Task: estimate the SevenNet-0 (machine-learned potential) result for zinc silicate [I-42d] (-2% biaxial strain in the (001) plane).
Answer: E(ε) − E(0) 3.599 meV/atom and avg. in-plane stress (+ = tension) -2.357 GPa

Q: What does MACE-MPA-0 (machine-learned potential) give for O6Pb2RuSn [I4/m]?
A: The cell volume per atom is 13.3 Å³/atom.

Task: estimate the PBE result for AuInLa [P-62m] (on the lattice of GdAuIn).
Answer: electronic DOS in a window of about ±0.2 eV centered on the Fermi energy 0.410 states/eV per atom

Task: estimate the WC result for titanium orthosilicate [P2] (+3% shear strain between [100] and [001]) (remark: doubtful).
Answer: harmonic average of the effective mass of holes over crystal directions 2.371 mₑ

Task: estimate the PET-OMat-S (machine-learned potential) result for TiNbCo2Si2 [P21/m].
Answer: GH 100.6 GPa and VRH-averaged elastic modulus E 256.6 GPa

Task: estimate the HSE06@PBE result for Al2As4Ga4PSb [C2] (+2% biaxial strain in the (001) plane).
Answer: calculated lowest direct band-gap energy E_dir 1.108 eV

Task: estimate the r²SCAN result for rutile NbO2 [P42/mnm].
Answer: electronic DOS in a window of about ±0.2 eV centered on the Fermi energy 0.469 states/eV per atom

Task: estimate the PBEsol result for HfTiCr2N4 [P2/m].
Answer: cell volume per atom 9.4 Å³/atom

Task: estimate the MACE-MPA-0 (machine-learned potential) result for Na2NbO6Ta [Cm].
Answer: formation energy from the elements -2.68 eV per atom

Q: What does MACE-MPA-0 (machine-learned potential) give for Hf2SnSiO8 [I-4m2]?
A: The GH is 52.60 GPa, the VRH-averaged elastic modulus E is 145.0 GPa, the elastic modulus C11 is 312.4 GPa, the elastic modulus C12 is 108.6 GPa, the elastic modulus C13 is 138.1 GPa and the elastic modulus C33 is 417.7 GPa.

Task: estimate the PET-OMat-S (machine-learned potential) result for Ge2InSbTe5 [P3m1] (remark: doubtful: it includes the strain energy of another functional's geometry).
Answer: formation energy from the elements -0.14 eV per atom

Task: estimate the r²SCAN result for ordered Si0.5Sn0.5 [Fm-3m].
Answer: electronic DOS in a window of about ±0.2 eV centered on the Fermi energy 0.507 states/eV per atom, average electron speed at the Fermi level 12.90 10⁵ m/s, GH 28.04 GPa, VRH-averaged elastic modulus E 74.60 GPa, energy relative to the R-3m phase 181.8 meV/atom and Voigt-Reuss-Hill Poisson ratio ν_VRH 0.330

Task: estimate the GW (G₀W₀@PBEsol) result for Al2CS [R3m] (+2% uniaxial strain along [11-20]).
Answer: calculated lowest direct band-gap energy E_dir 2.562 eV

Task: estimate the r2SCAN+D3(BJ) result for ordered Mg0.5Cd0.5Te [P-4m2].
Answer: formation energy from the elements -0.78 eV per atom

Q: What does PBEsol give for N2ScY [P4/mmm] (-1% uniaxial strain along [110])?
A: The unit-cell parameter a is 3.302 angstrom, the c-axis length is 4.683 angstrom, the ρ is 5.264 g/cc, the average nearest-neighbor distance ⟨dNN⟩ is 2.321 angstrom, the minimum distance from Y to its nearest neighbors is 2.321 angstrom and the longest center-to-vertex distance in the Y coordination polyhedron is 2.349 angstrom.

Q: What does PBEsol give for Ag4Au [Ccce]?
A: The electronic DOS in a window of about ±0.2 eV centered on the Fermi energy is 0.246 states/eV per atom.